According to DFT (r2SCAN), CuCoCr₃Te₆ in P312, #149 has a self-consistent anisotropy field in r2SCAN of 10.4 T, a self-consistent magnetic hardness κ in r2SCAN of 3.32, a self-consistent bound on the energy product in r2SCAN of 44 kJ/m³ and a magnetisation μ0M in r2SCAN of 0.47 T.
At the DFT (r2SCAN) level, Fe₉Pd₉Pt₈ in P4/m, #83 shows a self-consistent anisotropy field in r2SCAN of 9.3 T, a self-consistent magnetic hardness κ in r2SCAN of 2.05, a self-consistent bound on the energy product in r2SCAN of 241 kJ/m³ and a magnetisation μ0M in r2SCAN of 1.10 T.
According to DFT (r2SCAN), Fe₃Pd₂Pt in Cmmm, #65 has a self-consistent anisotropy field in r2SCAN of 3.4 T, a self-consistent magnetic hardness κ in r2SCAN of 1.07, a self-consistent bound on the energy product in r2SCAN of 445 kJ/m³ and a magnetisation μ0M in r2SCAN of 1.49 T.
According to DFT (r2SCAN), PuNi3-type ThFe₃ has a self-consistent anisotropy field in r2SCAN of 3.4 T, a self-consistent magnetic hardness κ in r2SCAN of 1.21, a self-consistent bound on the energy product in r2SCAN of 269 kJ/m³ and a magnetisation μ0M in r2SCAN of 1.16 T.
According to DFT (r2SCAN), TaFe₄Si in P6₃mc, #186 has a self-consistent anisotropy field in r2SCAN of -2.5 T, a self-consistent magnetic hardness κ in r2SCAN of 0.00, a self-consistent bound on the energy product in r2SCAN of 0 kJ/m³ and a magnetisation μ0M in r2SCAN of 1.33 T.
According to DFT (r2SCAN), Fe₁₄CoGaGe₄ in I4̄, #82 has a self-consistent anisotropy field in r2SCAN of 0.5 T, a self-consistent magnetic hardness κ in r2SCAN of 0.36, a self-consistent bound on the energy product in r2SCAN of 485 kJ/m³ and a magnetisation μ0M in r2SCAN of 1.78 T.
According to DFT (r2SCAN), MnCr2VTe6 in R-3 has a self-consistent anisotropy field in r2SCAN of 16.3 T, a self-consistent magnetic hardness κ in r2SCAN of 3.84, a self-consistent bound on the energy product in r2SCAN of 61 kJ/m³ and a magnetisation μ0M in r2SCAN of 0.55 T.
At the DFT (r2SCAN) level, Mn₄Os₂Zn₂C in P4/mmm, #123 shows a self-consistent anisotropy field in r2SCAN of -41.7 T, a self-consistent magnetic hardness κ in r2SCAN of 0.00, a self-consistent bound on the energy product in r2SCAN of 0 kJ/m³ and a magnetisation μ0M in r2SCAN of 1.30 T.
According to DFT (r2SCAN), TcMn₄OsZn₂C in Pmmm, #47 has a self-consistent anisotropy field in r2SCAN of 11.1 T, a self-consistent magnetic hardness κ in r2SCAN of 2.12, a self-consistent bound on the energy product in r2SCAN of 305 kJ/m³ and a magnetisation μ0M in r2SCAN of 1.24 T.
According to DFT (r2SCAN), Mn₅Ir₃ in Cmmm, #65 has a self-consistent anisotropy field in r2SCAN of 27.6 T, a self-consistent magnetic hardness κ in r2SCAN of 6.07, a self-consistent bound on the energy product in r2SCAN of 28 kJ/m³ and a magnetisation μ0M in r2SCAN of 0.37 T.
According to DFT (r2SCAN), Fe6SiAs2 in P-62m has a self-consistent anisotropy field in r2SCAN of 1.1 T, a self-consistent magnetic hardness κ in r2SCAN of 0.62, a self-consistent bound on the energy product in r2SCAN of 410 kJ/m³ and a magnetisation μ0M in r2SCAN of 1.44 T.
According to DFT (r2SCAN), MoMn4OsZn2C in Pmmm has a self-consistent anisotropy field in r2SCAN of 10.5 T, a self-consistent magnetic hardness κ in r2SCAN of 2.04, a self-consistent bound on the energy product in r2SCAN of 316 kJ/m³ and a magnetisation μ0M in r2SCAN of 1.26 T.